First-principles data

| Compound | Symmetry | Method | Result | experiment |
|---|---|---|---|---|
| SrMgTiO4 | Aem2 | the learned potential PET-MAD, at its own relaxed structure and not DFT's | equilibrium volume predicted by a machine-learned interatomic potential 12.11 Å^3/atom; formation energy ΔEf with structures relaxed and evaluated by a machine-learned interatomic potential -3.260 eV/atom; machine-learned force field energy above the hull of competing phases at MLFF-optimised geometries 76 meV/atom | - |
| Lu₂ZrO₄(SeO₄) | I-4 | r2SCAN | D_calc 7.54 g/cc; cohesive energy of the solid 6.10 eV/atom | - |
| Y₂MnFeO₆ | P2₁/m | r2SCAN+U | calculated Eg 1.5 eV | - |
| CaMg₂FeNi₈ | R-3m | r2SCAN | magnetization M 0.6 μ_B/atom | - |
| GaTeBr | Pnnm | r2SCAN | r2SCAN high-frequency relative permittivity 5.97 | - |
| AgAl₅S₈ | C2/m | r2SCAN | magnetization M 0.0 μ_B/atom | - |
| LuAsTe | P4/nmm | r2SCAN+rVV10 | V/N 24 Å^3/atom | - |
| NaCl-type magnesium selenide | - | r2SCANh | formation energy from the elements -1.5 eV/atom | formation enthalpy -272 kJ/mol (NaCl type (B1), 298 K) |
| Ti₂O₃F₂ | Cmmm | r2SCAN+rVV10 | magnetization M 0.0 μ_B/atom | - |
| LuZrAl₂ | R3m | r2SCAN | formation energy from the elements -0.5 eV/atom | - |
| Li₃N₄ | I4/mmm | r2SCAN | magnetization M 0.0 μ_B/atom | - |
| MgFeS₂ | R-3m | r2SCAN | D_calc 3.57 g/cc; energy relative to competing phases 116 meV/atom; cohesive energy of the solid 4.07 eV/atom | - |
| cristobalite-type boron phosphate | I-4 | a fit to the RPA's screening (on r2SCAN's bands) | inverse screening radius 1.46 Å⁻¹ | - |
| Cu₂V₂F₁₅ | P-1 | r2SCAN+U | D_calc 3.43 g/cc | - |
| HfMnSb2 | P-3m1 | r2SCAN | spin polarisation of the current along its most favourable direction 0.0 %; maximum altermagnetic splitting ΔE_max 0.00 eV; average altermagnetic spin splitting 0.000 eV | - |
| ZrOs₂B | Pm-3m | r2SCAN | magnetization M 0.0 μ_B/atom | - |